Simulation summary

compound & method & remark & result \\
\hline
ML HfSe$_2$ in contact with Pt(100) & r2SCAN+rVV10 & the sheet didn't stay whole & unrelaxed work of separation 2.15 J/m²; spacing 2.34 Å; work function of the contact 5.81 eV; change of vacuum level on adding the sheet -0.667 eV \\
film of SrHg(100) (Pm$\bar{3}$m) on Ba$_2$NF(10$\bar{1}$4) (R$\bar{3}$m) & r2SCAN+rVV10 with HSE06 band edges & this method failed a lab check: a barrier's change between two metals on one substrate & electron barrier 0.779 eV; hole barrier 1.06 eV \\
ML MoTe$_2$ in contact with VN(100) & r2SCAN+rVV10 with HSE06 band edges & this method failed a lab check: a barrier's change between two contacts, against spectra & electron barrier 0.339 eV; hole barrier 1.04 eV \\
CdCN$_2$(11$\bar{2}$0) (R$\bar{3}$m) covered by ZrSe$_3$(001) (P2$_1$/m) & r2SCAN+rVV10 with HSE06 band edges & - & valence offset (film less substrate) -0.410 eV; conduction offset (film less substrate) -3.06 eV \\
Cd(0001) on Li2CO3(001) (zabuyelite structure) & r2SCAN+rVV10 with HSE06 band edges & - & electron barrier 3.56 eV \\
Nd$_2$S$_3$(101) (Pnma)/Rb$_2$Se(110) (Fm$\bar{3}$m) junction & r2SCAN+rVV10 & - & work of separation 0.639 J/m²; shortest distance across 2.92 Å; interface dipole 0.640 eV \\
P-3m1 ZrSe2(0001) on Pmc21 AlGaN2(110) [wurtzite (10-10)] & r2SCAN+rVV10 with HSE06 band edges & - & valence offset (film less substrate) 1.01 eV; conduction offset (film less substrate) -2.54 eV \\
MoSi$_2$(001) (I4/mmm)/In$_2$Si$_2$O$_7$(010) (C2/m) junction & r2SCAN+rVV10 & this method failed a lab check: work of separation & work of separation 2.33 J/m² \\
P63/mmc Zr(10-10) on P21 HfZrO4(001) [ferroelectric hafnia (100)] & r2SCAN+rVV10 & this method failed a lab check: work of separation & work of separation 2.64 J/m² \\
Ga$_2$AsSb(110)/Cd interface & DFT (r2SCAN) & - & interface energy 0.468 J/m² \\
film of TiAl(101) (P4/mmm) on LaAlO$_3$(10$\bar{1}$4) (R$\bar{3}$c) & r2SCAN+rVV10 with HSE06 band edges & this method failed a lab check: a barrier's change between two metals on one substrate & electron barrier 0.929 eV; hole barrier 4.31 eV \\
BaSnO$_3$(100) (Pm$\bar{3}$m) covered by KBr(100) (Fm$\bar{3}$m) & r2SCAN+rVV10 with HSE06 band edges & - & valence offset (film less substrate) -0.292 eV; conduction offset (film less substrate) 2.64 eV \\